First-principles data

Formula, Space group, Case, Functional, Result
IrO₂, P4₂/mnm, "V_Ir–B complex, boron with 3 O in its first coordination shell", r2SCAN meta-GGA, vibrational energy ħω of B in the fixed host (lowest of three modes) 69 meV; vibrational energy ħω of B in the fixed host (middle of three modes) 114 meV; vibrational energy ħω of B in the fixed host (highest of three modes) 121 meV
TaN, P-62m, "interstitial B, most stable site, B takes a site of N and pushes that atom out, B next to 1 N, host N displaced off the lattice sites", r2SCAN meta-GGA, vibrational energy ħω of B in the fixed host (lowest of three modes) 71 meV; vibrational energy ħω of B in the fixed host (middle of three modes) 95 meV; vibrational energy ħω of B in the fixed host (highest of three modes) 102 meV
WN, Pm-3m, "B diffusing interstitially, rate-limiting transition state for 3D diffusion, B adjacent to 1 N", r2SCAN meta-GGA, vibrational energy ħω of B in the fixed host (lower of two modes across the path) 94 meV; vibrational energy ħω of B in the fixed host (higher of two modes across the path) 128 meV